crystal & case & theory & remark & result \\
\hline
gallium zinc oxide (amorphous, 1 Ga per 1 Zn) & Ga atom (bonded to 4 O at 1.80 to 1.90 Å), defect-free, melt-quenched sample 8 & r2SCAN meta-GGA & such values missed their lab check; a learned potential made the glass & gallium-71 quadrupolar coupling C_Q 21.0 MHz; EFG tensor asymmetry 0.46 \\
am-Ga2O3 & Ga atom (neighbours O at 1.90, 1.90, 1.95, 1.95 and 1.96 Å; nearest metal Ga at 2.97 Å; 3.22 Å from the defect) at interstitial H (charge +1; as a hydroxyl; nearest metals Ga at 2.5 Å, Ga at 2.5 Å, Ga at 2.7 Å, Ga at 2.9 Å and Ga at 3.1 Å) & r2SCAN meta-GGA & such values missed their lab check; a learned potential made the glass & gallium-71 quadrupolar coupling C_Q -6.5 MHz; EFG tensor asymmetry 0.48 \\
amorphous In-Ga oxide (In:Ga = 1:5) & Ga atom (bonded to 4 O; 2.88 Å from the defect) at interstitial H (charge +1; as a hydroxyl; nearest metals Ga at 2.4 Å, Ga at 2.6 Å, Ga at 2.9 Å, Ga at 2.9 Å and In at 3.1 Å) & r2SCAN meta-GGA & such values missed their lab check; a learned potential made the glass; includes a lasting rearrangement of the glass & gallium-71 quadrupolar coupling C_Q 22.0 MHz; EFG tensor asymmetry 0.29 \\
indium gallium oxide (amorphous, 1 In per 2 Ga) & Ga atom (bonded to 5 O; 3.92 Å from the defect) at interstitial H (charge -1; as a hydroxyl; nearest metals Ga at 2.5 Å, Ga at 2.6 Å, In at 2.7 Å, In at 3.2 Å and Ga at 3.2 Å) & LAK on r2SCAN geometries & such values missed their lab check; a learned potential made the glass; metals trap two of the electrons, and in HSE06 such forms are almost never as stable as charge +1 & gallium-71 quadrupolar coupling C_Q -17.7 MHz \\
gallium zinc oxide (amorphous, 2 Ga per 1 Zn) & Ga atom (bonded to 5 O; 3.51 Å from the defect) at an O vacancy holding two H (charge +2; as one H on metal and a hydroxyl; the missing O was bonded to 2 Ga and 2 Zn; nearest metals Ga at 1.9 Å, Zn at 1.9 Å, Ga at 2.4 Å, Zn at 2.5 Å and Zn at 3.3 Å) & r2SCAN meta-GGA & such values missed their lab check; a learned potential made the glass & gallium-71 quadrupolar coupling C_Q -10.0 MHz; EFG tensor asymmetry 0.61 \\
indium gallium oxide (amorphous, 2 In per 1 Ga) & Ga atom (neighbours O at 1.90, 1.95, 1.97, 2.00, 2.14 and 2.22 Å; nearest metal Ga at 2.89 Å; 2.63 Å from the defect) at interstitial H (charge +1; as a hydroxyl; nearest metals In at 2.6 Å, Ga at 2.6 Å, In at 2.7 Å, In at 2.8 Å and In at 3.5 Å) & r2SCAN meta-GGA & such values missed their lab check; a learned potential made the glass & gallium-71 quadrupolar coupling C_Q 27.1 MHz; EFG tensor asymmetry 0.13 \\
gallium zinc oxide (amorphous, 5 Ga per 1 Zn) & Ga atom (with a share of the trapped electrons; neighbours O at 1.84, 1.91 and 2.00 Å; nearest metal Ga at 2.52 Å; 1.21 Å from the defect) at an O vacancy (charge 0; the missing O was bonded to 2 Ga and 1 Zn; nearest metals Ga at 1.2 Å, Ga at 1.6 Å, Zn at 2.5 Å, Ga at 3.1 Å and Ga at 3.3 Å) & LAK on r2SCAN geometries & such values missed their lab check; a learned potential made the glass; the sign means little, as η is near 1 & gallium-71 quadrupolar coupling C_Q 25.8 MHz; EFG tensor asymmetry 0.94 \\
In-Ga-Zn oxide (amorphous, 1:2:1 metal atomic ratio) & Ga atom (bonded to 4 O; 3.33 Å from the defect) at an O vacancy holding one H (charge -1; as H on metal; the missing O was bonded to 1 In and 2 Ga; nearest metals Ga at 1.9 Å, In at 2.0 Å, Ga at 2.5 Å, Zn at 2.7 Å and In at 3.1 Å) & r2SCAN meta-GGA & such values missed their lab check; a learned potential made the glass; metals trap two of the electrons, and in HSE06 such forms are almost never as stable as charge +1; includes a lasting rearrangement of the glass & gallium-71 quadrupolar coupling C_Q 18.4 MHz; EFG tensor asymmetry 0.66 \\
In-Ga-Zn oxide (amorphous, 1:4:1 metal atomic ratio) & Ga atom (with a share of the trapped electrons; neighbours O at 1.85, 1.91 and 2.02 Å; nearest metal In at 2.67 Å; 1.52 Å from the defect) at an O vacancy (charge 0; the missing O was bonded to 1 In, 1 Ga and 1 Zn; nearest metals Ga at 1.5 Å, In at 1.6 Å, Zn at 2.2 Å, Ga at 3.3 Å and Ga at 3.6 Å) & HSE06 on r2SCAN geometries & such values missed their lab check; a learned potential made the glass & gallium-71 quadrupolar coupling C_Q 28.8 MHz; EFG tensor asymmetry 0.77 \\
amorphous In-Ga-Zn oxide (In:Ga:Zn = 2:3:1) & Ga atom (bonded to 5 O at 1.85 to 1.98 Å), defect-free, quenched sample 5 & r2SCAN meta-GGA & such values missed their lab check; a learned potential made the glass; the sign means little, as η is near 1 & gallium-71 quadrupolar coupling C_Q 12.7 MHz; EFG tensor asymmetry 0.95 \\
amorphous In-Ga-Zn oxide (In:Ga:Zn = 3:2:1) & Ga atom (bonded to 5 O at 1.83 to 2.22 Å) (the higher in coupling of 2 such), defect-free, quenched sample 4 & HSE06 on r2SCAN geometries & such values missed their lab check; a learned potential made the glass & gallium-71 quadrupolar coupling C_Q 24.5 MHz \\